Computed values

a-InGaZnO4 at a low density of 5.53 g/cm³, O atom (of a hydroxyl; neighbours Ga at 1.94 Å (which has 4 O), Zn at 1.98 Å (4 O); H at 1.000 Å; 1.0 Å from the defect) at interstitial H (charge -1; as a hydroxyl; nearest metals Ga at 2.3 Å, Zn at 2.4 Å, Zn at 2.7 Å, Ga at 2.8 Å and In at 2.9 Å) / LAK on r2SCAN geometries (remark: such values missed their lab check; a learned potential made the glass; metals trap two of the electrons, and in HSE06 such forms are almost never as stable as charge +1) / nuclear quadrupole coupling constant C_Q of ¹⁷O: 6.33 MHz / EFG asymmetry parameter η: 0.30